Simulation summary

r2SCAN+rVV10 predicts that AgMg2AlTe4 (space group I-42m) has a volume of 31.8 Å³/atom.
r2SCAN gives BaPtH6 (space group R-3m) (remark: the crystal is unstable) an energy to give off H2 of -0.13 eV per molecule.
r2SCAN gives the (101) surface plane of BiFeO (space group C2/m) (remark: perhaps lowered by a distortion) a surface energy of 0.38 J/m2.
r2SCAN gives LiScO2 (space group P63/mmc) a volume of 10.0 Å³/atom.
PBEsol predicts that Ti4Cr2Ge5 (space group Ibam) has a density of 6.92 g/cm³, an energy above competing phases of -4 meV/atom and a states at Fermi level of 0.69 per eV per atom.
r2SCAN+U predicts that ZnFeSi2O6 (space group C2/c) has a gain of the lowest order found, collinear or not, over the try's own of 0.0 meV per magnetic atom, a gain of a non-collinear order with the crystal held of 0.0 meV per magnetic atom, a gain of a non-collinear order over the lowest collinear one of 0.0 meV per magnetic atom, a gain of a non-coplanar order over the lowest flat or collinear one of 0.0 meV per magnetic atom, a lead of the lowest order, collinear or not, over parallel spins of 1 meV per magnetic atom and a magnetisation with spins free to turn of 0.00 T.
r2SCAN predicts that KSi3As3 (space group Pbam) has a formation energy of -0.34 eV/atom.
optB86b-vdW gives Ba2Tl (space group I4/mmm) a calculated band gap of 0.00 eV.